Computed values

At the r2SCAN on HSE06 geometries level, a Sn-for-La substitution in A-type La2O3 (defect charge -2, electron spin 1/2, point symmetry ~C1) (remark: this charge is never the stable one) shows a spin population summed over all La atoms of 0.20 electrons, a spin population summed over all O atoms of 0.40 electrons and a spin population summed over all Sn atoms of 0.40 electrons.